First-principles data

NbNiGe (No. 62), under biaxial strain of -1% in the (001) plane / r²SCAN / longest distance from Nb to its first shell of neighbours: 3.517 Å / strain normal to the (001) plane: 0.967 %
Wadsley–Roth Nb12WO33, under biaxial strain of +0.5% in the (100) plane / HSE06 / longest distance from Nb to its first shell of neighbours: 2.282 Å / strain normal to the (100) plane: -0.522 %
Hf3NbO8 (Cmmm), +1% uniaxial strain along [001] / r²SCAN / longest distance from Nb to its first shell of neighbours: 2.176 Å / mean transverse strain: -0.369 %
NbP2 (No. 12), under biaxial strain of -3% in the (010) plane / r²SCAN / longest distance from Nb to its first shell of neighbours: 3.364 Å / strain normal to the (010) plane: 2.163 %